When an α-In$_2$Se$_3$-type single layer of AlInS$_2$Se whose five atomic planes run S, Al, Se, In, S from the bottom up (ref. polar phase with the 4-coordinated metal on the bottom, reversed-polarization state, fully relaxed lattice) is calculated with r2SCAN (remark: not checked against measurements), the energy relative to the polar phase is 131.51 meV per 5-atom cell. When an α-In2Se3-type monolayer of GaInS3 (S-Ga-S-In-S from the bottom) (the polar form is the one with its fourfold metal below, in a form with the polarity reversed, on its own relaxed lattice) is calculated with r2SCAN (remark: not checked against measurements), the energy relative to the polar phase is 554.87 meV per 5-atom cell.